Simulation summary

According to RPBE, a lone Au adatom at a square-microfaceted A step on Zn(0001) (remark: the same calculation in r2SCAN+rVV10 missed its lab check on barriers; probably depends on the cell's size) has an exchange barrier for interlayer transport down the step, measured from the upper-edge site of 0.037 eV and an Ehrlich–Schwoebel barrier for exchange (step-descent saddle energy minus terrace saddle energy) of -0.130 eV.